Simulation summary

Compound, Symmetry, Method, ε1 at 633 nm, Imaginary part of the dielectric constant at a wavelength of 633 nm
CuPdTiZr, P4mm, r²SCAN, 4.4, 25
AuHf4Pd, P4/mmm, r²SCAN, 3.4, 24
BaLa4Te5, C2/m, r2SCAN+rVV10, 0.74, 3.6
Hf4MoIn3, P4/mmm, r²SCAN, 4.3, 26